Calculated properties

In-Zn-O in the amorphous phase (In:Zn at. ratio 1:5), Zn atom (bonded to 5 O; to 4 O without the defect; 3.67 Å from the defect) at an O vacancy (charge +2; the missing O was bonded to 4 Zn; nearest metals Zn at 2.1 Å, Zn at 2.5 Å, Zn at 2.6 Å, Zn at 2.7 Å and Zn at 3.7 Å) / LAK on r²SCAN geometries (remark: such values missed their lab check; a learned potential made the glass; includes a lasting rearrangement of the glass) / ⁶⁷Zn NMR quadrupolar coupling parameter C_Q -14.5 MHz